DFT results

We ran r2SCAN+U on Ba1 Dy1 Fe2 O5 [Pmma] and found that its shear modulus μ is 63.3 GPa, its modulus of elasticity is 165 GPa, its Poisson ratio (ν) is 0.31, its density ρ is 6.97 g/cm^3, its incompressibility K is 138 GPa and its universal anisotropy is 0.99.
We ran r2SCAN+rVV10 on C24H14O4 [P-1] and found that its shear modulus μ is 5.7 GPa, its modulus of elasticity is 15.1 GPa, its Poisson ratio (ν) is 0.32, its density ρ is 1.51 g/cm^3, its incompressibility K is 12.7 GPa and its universal anisotropy is 8.0.
When Ba8V7O22 [C2/m] is calculated with r2SCAN+U, the shear modulus μ is 44.6 GPa, the modulus of elasticity is 116 GPa, the Poisson ratio (ν) is 0.30, the density ρ is 5.42 g/cm^3, the incompressibility K is 95.3 GPa and the universal anisotropy is 0.22.
We ran DFT-r2SCAN on pyrite-type platinum diantimonide [Pa-3] and found that its shear modulus μ is 70.7 GPa, its modulus of elasticity is 177 GPa, its Poisson ratio (ν) is 0.25, its density ρ is 10.6 g/cm^3, its incompressibility K is 118 GPa and its universal anisotropy is 0.31. In the lab, it shows a density of 10.97 g/cm³ (geversite, X-ray density).
When La1 Pt2 Si2 [P4/nmm] is calculated with DFT-r2SCAN, the shear modulus μ is 54.6 GPa, the modulus of elasticity is 146 GPa, the Poisson ratio (ν) is 0.34, the density ρ is 10.6 g/cm^3, the incompressibility K is 152 GPa and the universal anisotropy is 1.4.
We ran DFT-r2SCAN on Mg8RhGe2 [C2/m] and found that its shear modulus μ is 29.4 GPa, its modulus of elasticity is 75.2 GPa, its Poisson ratio (ν) is 0.28, its density ρ is 3.45 g/cm^3, its incompressibility K is 56.7 GPa and its universal anisotropy is 0.96.
When Au6 La1 Si2 [P4/mmm] is calculated with DFT-r2SCAN, the shear modulus μ is 23.4 GPa, the modulus of elasticity is 66.0 GPa, the Poisson ratio (ν) is 0.41, the density ρ is 13.5 g/cm^3, the incompressibility K is 117 GPa and the universal anisotropy is 3.0.
We ran DFT-r2SCAN on La2Pd4Zn3Al [P-4m2] and found that its shear modulus μ is 15.1 GPa, its modulus of elasticity is 43.2 GPa, its Poisson ratio (ν) is 0.43, its density ρ is 7.94 g/cm^3, its incompressibility K is 98.3 GPa and its universal anisotropy is 1.6.
We ran DFT-r2SCAN on UPdGa5 [P4/mmm] and found that its shear modulus μ is 60.1 GPa, its modulus of elasticity is 150 GPa, its Poisson ratio (ν) is 0.25, its density ρ is 8.95 g/cm^3, its incompressibility K is 98.2 GPa and its universal anisotropy is 0.12.
We ran DFT-r2SCAN on Rh2 Zn1 Zr1 [Fm-3m] and found that its shear modulus μ is 72.6 GPa, its modulus of elasticity is 193 GPa, its Poisson ratio (ν) is 0.33, its density ρ is 9.82 g/cm^3, its incompressibility K is 191 GPa and its universal anisotropy is 0.31.
When C10H20CaN2O8S2 [P-1] is calculated with r2SCAN+rVV10, the shear modulus μ is 10.8 GPa, the modulus of elasticity is 28.1 GPa, the Poisson ratio (ν) is 0.29, the density ρ is 1.72 g/cm^3, the incompressibility K is 17.8 GPa and the universal anisotropy is 8.5.
We ran DFT-r2SCAN on magnesium metavanadate (MgV2O6) [Amm2] and found that its shear modulus μ is 21.0 GPa, its modulus of elasticity is 57.1 GPa, its Poisson ratio (ν) is 0.36, its density ρ is 2.77 g/cm^3, its incompressibility K is 63.3 GPa and its universal anisotropy is 6.3.